{"formula": "methylated amorphous SiO2 (a model of SiOCH), with 2.8 Si-CH3 and 1.4 OH per nm², carrying the product of O-H* + RuCp2 → O-Ru(C5H5)* + CpH", "case": "H2 adsorbed, in-plane cell area 1.45 nm², pressure of the gas 10 Pa", "xc": "transition-state theory on ωB97M-V//r2SCAN+rVV10", "remark": "not checked against measurements; one patch of a glass that a learned potential made; the slab may have a lower form", "base-10 logarithm of the equilibrium fractional coverage of the intact adsorbate at 250 °C, without reactions": -6.7}